DFT results

## tantalum (Im3̄m), Cr(Ta) defect
DFT-PBEsol results
remark: it's magnetic in only some functionals
local magnetic moment of the Cr defect atom, positive when parallel to the cell's total moment: 0.00 μB

## nickel monosilicide (Pnma), Cr(Si) defect
RPBE results
local magnetic moment of the Cr defect atom, positive when parallel to the cell's total moment: 3.16 μB

## scandium trialuminide (Pm3̄m), Cr(Al) defect
DFT-PBEsol results
local magnetic moment of the Cr defect atom, positive when parallel to the cell's total moment: 2.91 μB

## silver (Fm3̄m), Cr(Ag) defect
DFT-PBEsol results
local magnetic moment of the Cr defect atom, positive when parallel to the cell's total moment: 3.76 μB

## Au (Fm-3m), Cr on Au's site
DFT-PBEsol results
local magnetic moment of the Cr defect atom, positive when parallel to the cell's total moment: 3.53 μB